- [Fe(NH3)2(OH)(H2O)3]2+ cation in aqueous media, octahedral, sextet: B3LYP-D4/C-PCM with no outer waters bond length from Fe to ammonia 2.129 Å, bond length from Fe to hydroxide 1.837 Å, shortest bond length from Fe to water 2.142 Å, longest bond length from Fe to water 2.180 Å